Calculated properties

formula; space group; theory; remark; result
triclinic BaBiCeO6Sr; No. 2; DFT-r2SCAN; -; "distance to the convex hull 35 meV atom⁻¹; energy of cohesion 5.40 eV per atom; theoretical density 6.78 g/cc; DFT+SOC formation energy -2.641 eV per atom"
tetragonal Zn2SnO4 (zinc orthostannate); No. 91; DFT-r2SCAN; -; "Pugh ratio (K/G) 2.54; vl 6.25 km/s; shear-wave speed cs 3.18 km/s; mean sound speed 3.56 km/s; Debye characteristic temperature 469 K; minimum lattice thermal conductivity κ_min 1.4 W/mK"
triclinic C17H13BrClNO; No. 2; r²SCAN+rVV10; -; energy spacing of the two uppermost valence bands 0.02 eV
orthorhombic BrCdCs2I3; No. 71; r²SCAN shifted to the HSE06 gap + spin-orbit coupling; -; "refractive index n (λ → ∞) 1.91; ε∞ 3.65; refractive index at 589 nm 2.00; Δn(λ → ∞) 0.055; birefringence (λ = 589 nm) 0.083; lowest photon energy with direct absorption coefficient α_dir ≥ 1 μm⁻¹ 2.72 eV"
monoclinic Br2F4HgRu; No. 12; r²SCAN+rVV10; -; "distance to the convex hull 4 meV atom⁻¹; energy of cohesion 3.16 eV per atom; theoretical density 6.32 g/cc; DFT+SOC formation energy -1.413 eV per atom"
trigonal Cl6CrCsV; No. 149; r²SCAN+U+rVV10 shifted to the HSE06 gap; -; "index of refraction at 589 nm for light polarized perpendicular to the c-axis 2.79; refractive index for 589 nm light polarised parallel to the c-axis 1.75"
tetragonal CeOSbZn; No. 129; DFT-r2SCAN; -; "principal EFG component Vzz at the Zn site -1.12 ×10²¹ V/m²; η of the EFG at Zn 0.18; size of the Zn NMR quadrupolar coupling CQ 3.32 MHz; position of the highest-frequency peak in the zinc NQR spectrum 0.989 MHz; principal EFG component Vzz at the Sb site 3.51 ×10²¹ V/m²; η of the EFG at Sb 0.01"
rhombohedral BaCdO8Se2; No. 148; DFT-r2SCAN; -; "principal EFG component Vzz at the Ba site 0.59 ×10²¹ V/m²; η of the EFG at Ba 0.00; size of the Ba NMR quadrupolar coupling CQ 3.37 MHz; position of the highest-frequency peak in the barium NQR spectrum 1.68 MHz; principal EFG component Vzz at the Cd site -1.71 ×10²¹ V/m²; η of the EFG at Cd 0.00"
tetragonal Ir2MnW; No. 139; DFT-r2SCAN; -; "principal EFG component Vzz at the Mn site 1.51 ×10²¹ V/m²; η of the EFG at Mn 0.00; size of the Mn NMR quadrupolar coupling CQ 12.0 MHz; position of the highest-frequency peak in the manganese NQR spectrum 3.61 MHz"
Heusler AlCo2V; -; DFT-r2SCAN; -; "logarithmic derivative of the magnetic moment with respect to volume 0.79; B 205 GPa"
monoclinic As3Ca2Cd2; No. 12; DFT-r2SCAN; -; "electron effective mass along a direction 11° from [100] 0.37 mₑ; conduction-band effective mass normal to that direction 0.19 mₑ"
monoclinic MgSO3 (magnesium sulfite); No. 14; DFT-HSE06; -; computed band gap 6.7 eV
monoclinic AgInO5S; No. 15; DFT-r2SCAN; -; "NN S–O separation 1.48 Å; NN In–O separation 1.98 Å; NN Ag–O separation 2.19 Å"
monoclinic STeTi; No. 11; r²SCAN+rVV10; -; "NN Ti–S separation 2.39 Å; NN Ti–Te separation 2.79 Å"
tetragonal Mn2MoNi9; No. 123; DFT-r2SCAN; -; "ħω_p 2.53 eV; root mean square (RMS) electron velocity on the Fermi surface 2.28 ×10⁵ m/s; bulk resistivity × electron mean free path 21.1 ×10⁻¹⁶ Ω m²; plasma frequency along the direction where it is lowest 0.77 eV; max. plasma freq. 3.05 eV; resistivity scaling figure of merit ρλ for the best axis 14.5 ×10⁻¹⁶ Ω m²"
cubic Co6Sc12Zn; No. 204; DFT-r2SCAN; -; formation energy per atom -0.2 eV per atom
monoclinic C7H5Cl2NS; No. 14; r²SCAN+rVV10; -; "size of the S NMR quadrupolar coupling CQ 31.3 MHz; position of the highest-frequency peak in the sulfur NQR spectrum 16.9 MHz"
triclinic AgC4NH3I; No. 2; r²SCAN+rVV10; -; "in-plane electron mass 4.7 mₑ; electron density-of-states effective mass 5.3 mₑ; CB effective density of states at room temperature 3e+20 cm^-3; splitting between the lowest and second-lowest conduction bands 1.37 eV; effective mass (holes) 1.9 mₑ; intralayer hole effective mass 1.6 mₑ"
monoclinic Ag2Cl2F2Hg; No. 12; DFT-r2SCAN; -; "hole effective mass along [010] 0.80 mₑ; effective hole mass along a direction 16° from the a axis 3.1 mₑ; hole effective mass at 16° from the normal to the ab plane 22 mₑ"
monoclinic I6MgV2; No. 12; r²SCAN+U+rVV10; -; "3d orbital population per V atom (occupied states) 3.7; V 3d-band center vs. VBM (occupied states) -0.76 eV; 5p orbital population per I atom (occupied states) 5.5; I 5p-band center vs. VBM (occupied states) -2.40 eV"
rhombohedral F6KPd; No. 166; DFT-r2SCAN; metallic, and in good metals electrons carry most of the heat; "Pugh ratio (K/G) 2.22; vl 3.28 km/s; shear-wave speed cs 1.74 km/s; mean sound speed 1.95 km/s; Debye characteristic temperature 238 K; minimum lattice thermal conductivity κ_min 0.63 W/mK"
cubic Be22Mo; No. 227; DFT-r2SCAN; -; "ε2 at 0.5 eV excluding the intraband (Drude) term 42; ε2 at 0.75 eV excluding the intraband (Drude) term 30; ε2 at 1 eV excluding the intraband (Drude) term 27; ε2 at 1.25 eV excluding the intraband (Drude) term 31; ε2 at 1.5 eV excluding the intraband (Drude) term 31; ε2 at 2 eV excluding the intraband (Drude) term 32"
K3In(IO3)6; P-1; DFT-r2SCAN; -; "∂Eg/∂p -23.4 meV/GPa; computed slope of Eg versus the natural logarithm of volume 0.69 eV; computed dE_g^dir/d ln V 0.52 eV; B 29.6 GPa"
monoclinic MgO6Pb2U; No. 14; DFT-r2SCAN; -; "average Bader charge of Pb 1.40 e; average Bader charge of Mg 1.77 e; average Bader charge of U 2.92 e; average Bader charge of O -1.25 e"